{"formula": "ordered Hf0.5Zr0.5O2", "sg": "#7", "case": "N replacing O paired with an O-site vacancy, polar orthorhombic phase, Hf and Zr in alternate (001) planes, charge 0, spin 1/2, on the O site with 1 Hf and 2 Zr at a mean 2.11 Å and the O site with 2 Hf and 2 Zr at a mean 2.19 Å, about C1 symmetry, nucleus: Zr with 5 O at 2.04 to 2.26 Å and 1 N at 2.07 Å, 3.93 Å from the atom with the most spin", "xc": "HSE06", "remark": "the isotropic part is numerically unsure by about 3 MHz; the isotropic part lacks core polarization", "A(⁹¹Zr) principal value (smallest in magnitude) [MHz]": -7.23, "A(⁹¹Zr) principal value (middle in magnitude) [MHz]": -10.3, "largest-magnitude principal value of the ⁹¹Zr hyperfine tensor [MHz]": -28.3}
{"formula": "loss of Br⁻ from TiBr4 on gas-phase electron attachment to leave neutral TiBr3", "xc": "B2GP-PLYP-D3(BJ)//ωB97X-D3(BJ)", "remark": "not checked against measurements", "Eth (thermochemical, 0 K) [eV]": 0.31}